First-principles data

According to AM05, Mg2LaInSi (100) (#107) (6.6 Å thick) (remark: doubtful) has a N(E) within ~0.2 eV of EF of 0.789 states/eV per atom.

According to DFT-PBEsol, Al4Si (110) (#87) (13.2 Å thick) has a N(E) within ~0.2 eV of EF of 0.411 states/eV per atom.

According to DFT-HSE06, a (010) slab of Co2Ni3As2 (approximately 11 Å thick, indexed in the ordered unit cell, with Ru on the outermost Co sites) (remark: doubtful: the cells may be in different spin or electronic states, so their differences needn't come from the stated change) has a N(E) within ~0.2 eV of EF of 0.528 states/eV per atom.

At the DFT-r2SCAN level, the (100) surface of Hf3Si2 (P4/mbm) (14.0 Å film) shows a N(E) within ~0.2 eV of EF of 0.714 states/eV per atom.

According to DFT-r2SCAN, the (110) surface of IrRhIn2 (Fm-3m) (4.5 Å film) (remark: doubtful) has a N(E) within ~0.2 eV of EF of 0.738 states/eV per atom.

At the DFT-HSE06 level, the (010) surface of Zr3Ti2N5 (Immm) (4.4 Å film) (remark: doubtful) shows a N(E) within ~0.2 eV of EF of 0.391 states/eV per atom.

According to DFT-r2SCAN, ordered CoGa0.8Al0.2 (110) (#123) (6.0 Å thick) has a N(E) within ~0.2 eV of EF of 0.752 states/eV per atom.

At the DFT-HSE06 level, Ti3InN (010) (#12) (8.3 Å thick) shows a N(E) within ~0.2 eV of EF of 0.572 states/eV per atom.

At the DFT-PBEsol level, the (110) surface of Mn2FeAs (F-43m) (4.0 Å film) shows a N(E) within ~0.2 eV of EF of 0.907 states/eV per atom, a spin polarization P close to the Fermi level of -20.06 % and a maximum site-projected spin moment of 3.728 Bohr magnetons.

According to DFT-PBEsol, a (100) slab of HfGeTe (thickness: approx. 10 Å) has a N(E) within ~0.2 eV of EF of 0.324 states/eV per atom.

According to rMS-RPBEl, ScTiCo2 (110) (#123) (4.2 Å thick) (remark: doubtful) has a N(E) within ~0.2 eV of EF of 0.805 states/eV per atom, a spin polarization P close to the Fermi level of -28.13 % and a maximum site-projected spin moment of 1.044 Bohr magnetons.

According to DFT-r2SCAN, Nb2IrPd (110) (#123) (7.9 Å thick) has a N(E) within ~0.2 eV of EF of 0.816 states/eV per atom.

At the DFT-r2SCAN level, BaIr2Sn2 (100) (#139) (4.4 Å thick) shows a N(E) within ~0.2 eV of EF of 0.725 states/eV per atom.

At the DFT-r2SCAN level, ScZrS (100) (#129) (3.6 Å thick) shows a N(E) within ~0.2 eV of EF of 0.843 states/eV per atom.

According to r²SCAN+SOC, Pd8AgZn2 (010) (#71) (10.3 Å thick) has a N(E) within ~0.2 eV of EF of 0.977 states/eV per atom.

At the rVV10 level, LaRuSi2 (#11) shows a N(E) within ~0.2 eV of EF of 0.426 states/eV per atom.

According to DFT-r2SCAN, PdNiCu2 (#166) has a N(E) within ~0.2 eV of EF of 0.679 states/eV per atom, a Fermi-surface average of vF of 4.353 10⁵ m/s, a spin polarization P close to the Fermi level of -43.18 % and a maximum site-projected spin moment of 0.447 Bohr magnetons.

At the DFT (LDA) level, TiRh5Zn2 (#139) shows a N(E) within ~0.2 eV of EF of 0.580 states/eV per atom.

At the DFT-PBEsol level, the (11-20) surface of Ti4AuGaC2 (P-6m2) (6.1 Å film) shows a N(E) within ~0.2 eV of EF of 0.654 states/eV per atom.

At the MS1 level, Co2Ni (100) (#139) (6.1 Å thick) shows a N(E) within ~0.2 eV of EF of 0.682 states/eV per atom, a spin polarization P close to the Fermi level of -58.94 % and a maximum site-projected spin moment of 2.045 Bohr magnetons.

At the DFT-PBEsol level, ZrAu2Ga (#225) (remark: doubtful) shows a N(E) within ~0.2 eV of EF of 0.369 states/eV per atom and a Fermi-surface average of vF of 7.103 10⁵ m/s.

According to DFT-HSE06, CoPd3 (100) (#139) (7.6 Å thick) has a N(E) within ~0.2 eV of EF of 0.345 states/eV per atom, a spin polarization P close to the Fermi level of -40.61 % and a maximum site-projected spin moment of 2.638 Bohr magnetons.

According to BEEF-vdW, CaYRhGa (010) (#38) (6.0 Å thick) has a N(E) within ~0.2 eV of EF of 0.918 states/eV per atom.

At the BLYP level, WSi2C3 (010) (#44) (14.3 Å thick) shows a N(E) within ~0.2 eV of EF of 0.298 states/eV per atom.